SnSSe, sheet | PBEsol (remark: doubtful) | ionisation energy: 6.29 eV
ordered AlTe0.25Se0.5S0.25, sheet, +2% uniaxial strain in its plane, at right angles to a shortest lattice vector | PBEsol (remark: doubtful) | ionisation energy: 5.30 eV
Pt3TeSSe4, sheet | HSE06@PBE (remark: doubtful) | ionisation energy: 6.00 eV
GeSb2Se4, sheet, -0.8% biaxial strain in its plane | rev-vdW-DF2 (remark: doubtful) | ionisation energy: 5.00 eV
InS, sheet, +0.75% uniaxial strain in its plane, at right angles to a shortest lattice vector | PBE | ionisation energy: 6.32 eV
ordered SnS0.5Se0.25Te0.25, sheet | SCAN (remark: doubtful: it relaxed to a cell whose proportions differ from the given one's by over 8%) | ionisation energy: 4.54 eV
MoSe2, sheet | r2SCAN+SOC | ionisation energy: 5.41 eV
Sb2SeTe2, sheet | PBE+D3(BJ) | ionisation energy: 5.03 eV
GaS, sheet, +3% biaxial strain in its plane | rev-vdW-DF2 (remark: doubtful: the cell isn't fully relaxed) | ionisation energy: 6.07 eV
Cl6MnTi, sheet, +1.2% biaxial strain in its plane | PBE | ionisation energy: 6.32 eV
ClScTe, sheet, +2% biaxial strain in its plane | PBEsol (remark: doubtful) | ionisation energy: 4.82 eV
Al5InSe3Te3, sheet, +2% biaxial strain in its plane | PBEsol (remark: doubtful) | ionisation energy: 5.35 eV
OPb, sheet | LDA (remark: doubtful: the cell isn't fully relaxed) | ionisation energy: 5.04 eV
ZrSnS4, sheet, on the lattice of ZrSnSe4 | HSE06 | ionisation energy: 7.36 eV
S2W, sheet | revPBE | ionisation energy: 5.64 eV
Se2SnZn, sheet | PBEsol+D3(BJ) (remark: doubtful) | ionisation energy: 5.45 eV
ScGe2SbS5, sheet, +1% biaxial strain in its plane | HSE06 (remark: doubtful) | ionisation energy: 6.70 eV
HfS2, sheet, +1% uniaxial strain along a shortest lattice vector | RPBE | ionisation energy: 6.42 eV
ordered MoS0.5Se1.5, sheet, +1.5% biaxial strain in its plane | rSCAN (remark: doubtful) | ionisation energy: 5.90 eV
CdMoO6Se, sheet | HSE06@PBE | ionisation energy: 9.66 eV
Ge3S4Se2, sheet, on the lattice of Sn3S4Se2 | PBEsol (remark: doubtful) | ionisation energy: 6.35 eV
MgSc2Se4, sheet | PBEsol | ionisation energy: 5.62 eV
In6TeS5, sheet, -0.75% uniaxial strain along a shortest lattice vector | PBEsol (remark: doubtful) | ionisation energy: 6.32 eV
GeSb2Te4, sheet, +2% biaxial strain in its plane | rSCAN (remark: doubtful) | ionisation energy: 4.86 eV
O2PbSn, sheet, +4% biaxial strain in its plane | PBE (remark: doubtful) | ionisation energy: 5.30 eV
GeSb2SeTe3, sheet, +1% uniaxial strain along a shortest lattice vector | PBE (remark: doubtful) | ionisation energy: 4.94 eV
BiIO, sheet, +3% uniaxial strain along a shortest lattice vector, other dimensions held | PBE0@PBE | ionisation energy: 7.23 eV
MoS2, sheet | HSEsol | ionisation energy: 6.43 eV
WMoS4, sheet | r2SCAN | ionisation energy: 5.99 eV
Cl2Pb, sheet | PBEsol | ionisation energy: 7.26 eV
CdCl2, sheet, +2% biaxial strain in its plane | PW91 | ionisation energy: 8.15 eV
ordered W0.5Mo0.5Te2, sheet | PBEsol | ionisation energy: 4.77 eV